1. ordered W0.5Mo0.5PAs (space group Cm), +1% biaxial strain parallel to (100): PET-OMAD-S (machine-learned potential) average volume per atom 15.8 Å³ per atom
2. ordered Cs0.5Li0.5Cl0.5Br0.5 (space group R3m), pressurized to 1.5 GPa: DFT-PBE average volume per atom 28.7 Å³ per atom
3. ordered W0.75Mo0.25O3 (space group R-3), +1% biaxial strain parallel to (11-20): DFT-PBE average volume per atom 14.2 Å³ per atom
4. Ta2NbMoP4 (space group P3m1): AM05 average volume per atom 15.0 Å³ per atom